DFT results

We ran r²SCAN+rVV10//rev-vdW-DF2 on the reaction Ru(EtCp)(dmpd)* + O* → Ru(CH3C(CH2)CC(CH2)CH3)(EtCp)* + OH* on Ru(10-11) (dmpd: 2,4-dimethylpentadienyl) (remark: the same calculation in rev-vdW-DF2 missed its lab check) and found that its barrier height from the separately adsorbed reactants is 1.78 eV.
We ran optB88-vdW//rev-vdW-DF2 on the reaction Mo((CH3)3CN)2Cl2* + AlH3* → Mo((CH3)3CN)2Cl* + AlH3Cl* on Mo(110) (remark: the same calculation in rev-vdW-DF2 missed its lab check; a lower path, on which other bonds change too, may exist; the barrier may be far too high, as the path may not begin at the reactant's lowest pose) and found that its barrier height from the separately adsorbed reactants is 0.81 eV.
We ran RPBE//rev-vdW-DF2 on cyclo[CH₂CHCHCHCH₂CHCHCH](ads) + O(ads) → cyclo[CCHCH₂CHCHCHCH₂CH](ads) + OH(ads) on Rh(111) and found that its barrier height from the separately adsorbed reactants is 1.63 eV.